Simulation summary

[DFT-r2SCAN] Rb₂CrO₄ (rubidium chromate) (space group Pnma): formation energy = -2.15 eV per atom; vs experiment: formation enthalpy -1411 kJ/mol, or -2.089 eV/atom (orthorhombic, 298 K)
[DFT-r2SCAN] Mn₃CAs (space group I4/mcm): largest atomic moment = 3.28 μB, magnetisation = 0.36 T, size of the spin polarisation at Fermi level = 14 %, lead of parallel spins over the best other order = -131.6 meV per magnetic atom
[PBE+U] CrFeTlF₆ (space group I4̄m2): largest atomic moment = 3.45 μB, magnetisation = 0.60 T, lead of parallel spins over the best other order = 6 meV per magnetic atom
[DFT-r2SCAN] EuTaO₄ (europium orthotantalate) (space group I4₁/a) (remark: the magnetic order is undecided): largest atomic moment = 5.96 μB, magnetisation = 0.00 T, lead of parallel spins over the best other order = -0.3 meV per magnetic atom
[DFT-PBE] LiBF4 (space group P3121): calculated band gap = 8.21 eV
[DFT-PBE] Co₂TiMg (space group Fm3̄m): formation energy = -0.21 eV per atom
[DFT-PBE] ZnB2O4 (space group I-4): density = 4.19 g/cm³, cohesive energy = 5.83 eV/atom; vs experiment: ZnB2O4 (phase not stated): density 4.2 g/cm³ (single crystal)
[DFT-PBE] NiVBaAs₂ (space group P4/nmm): volume = 20.8 Å³ per atom
[r2SCAN+rVV10] Nb₂MnTeS₃ (space group Cc): largest atomic moment = 4.11 μB, magnetisation = 0.00 T, lead of parallel spins over the best other order = -19.4 meV per magnetic atom
[DFT-HSE06] AlCdCl₄ (space group P3̄): calculated band gap = 3.77 eV
[DFT-r2SCAN] TcU₂C₂ (space group I4/mmm): volume = 15.0 Å³ per atom
[DFT-HSE06] ordered Cs₁.₅Li₁.₅As (space group R3̄m): calculated least direct gap = 2.08 eV
[DFT-r2SCAN] Li₂S (lithium sulfide) (space group P6₃/mmc): density = 1.80 g/cm³, energy above competing phases = 139 meV/atom, cohesive energy = 3.41 eV/atom; vs experiment: Li2S (Fm-3m): density 1.66 g/cm³, cohesive energy 247.9 kcal/mol (experimental atomization energy per formula unit)
[r2SCAN+rVV10] MnMgP₂S₆ (space group C2): bulk modulus = 32 GPa
[DFT-r2SCAN] Mo3NiB3 (space group Cmcm): density = 8.78 g/cm³, energy above competing phases = -3 meV/atom, cohesive energy = 6.24 eV/atom, states at Fermi level = 0.35 per eV per atom
[r2SCAN+D4] Hg₅O₄I₂ (space group P1̄): density = 7.96 g/cm³, energy above competing phases = 72 meV/atom
[DFT-PBE] AuK₅O₂I₂ (space group Pbam): magnetic moment = 0.00 μB per atom
[a learned potential, which relaxed it where DFT didn't] V₄Pb₃Ba₃O₁₆ (space group P1): volume, as a learned potential alone relaxes it = 15.25 Å³ per atom, formation energy, as a learned potential alone relaxes it = -2.503 eV per atom, energy above rivals, as a learned potential alone relaxes it = 10 meV per atom
[DFT-r2SCAN] Rh₃Y₂B₂ (space group Cmcm), nonmagnetic calculation: density = 7.70 g/cm³, cohesive energy = 6.04 eV/atom, states at Fermi level = 0.43 per eV per atom
[PBEsol+DMFT at 600 K, paramagnetic] Ac₂CuO₄ (space group I4/mmm), double counting: following, kelvin: 600: lasting local moment by DMFT = 0.8 μB, largest instantaneous local moment along one axis by DMFT = 0.93 μB
[DFT-r2SCAN] Si₂O₅H₂ (space group Ccc2): electronic permittivity by r2SCAN = 2.21
[DFT-HSE06] GaInCdTe₄ (space group I4̄): calculated band gap = 1.86 eV
[DFT-PBE] MgSeO₄ (magnesium selenate) (space group Cmcm): volume = 12.8 Å³ per atom
[DFT-HSE06] Cs2NiI6 (space group P-3m1): calculated band gap = 0.51 eV
[r2SCAN+U] Sr4MnO5 (space group P-1): calculated band gap = 2.38 eV
[a learned potential, harmonic, on a structure that the potential relaxed and DFT didn't] dolomite-type barium titanium borate: lowest optical phonon at Γ (negative if imaginary) by a learned potential = 91 cm⁻¹, highest phonon at Γ without the LO shift by a learned potential = 1238 cm⁻¹, lowest phonon among the waves that double the cell (negative if imaginary) by a learned potential = 36 cm⁻¹, most imaginary phonon (negative, or 0 if there is none) by a learned potential = 0 cm⁻¹, top of the phonon spectrum by a learned potential = 1441 cm⁻¹, mean phonon frequency by a learned potential = 515 cm⁻¹
[r2SCAN+rVV10] ScICl3 (space group C2/m): formation energy = -1.96 eV per atom
[r2SCAN+U] Li2FeGaO4 (space group Pc): density = 3.86 g/cm³
[DFT-r2SCAN] Tc₂WO₆ (space group P4₂/mnm): largest atomic moment = 1.05 μB, magnetisation = 0.00 T, size of the spin polarisation at Fermi level = 0.0 %, lead of parallel spins over the best other order = -157.2 meV per magnetic atom
[PET-MAD, by heating in classical dynamics] Hf₂SrBaO₆ (space group I4̄2m), temperature: 800: temperature of its mean structure's first change of symmetry in dynamics under a universal potential = 125 K
[r2SCAN+rVV10] Hf3TeSe6 (space group P21/m): magnetic moment = 0.00 μB per atom
[DFT-HSE06] PbF₂ (lead fluoride) (space group P6̄2c): calculated least direct gap = 5.06 eV; vs experiment: PbF2 (cubic, Fm-3m): band gap 5.0 eV